At the TM level, Ga<sub>6</sub>P<sub>3</sub>As<sub>2</sub>Sb (P-4m2, tetragonal) shows a ΔE<sub>f</sub> of -0.27 eV per atom.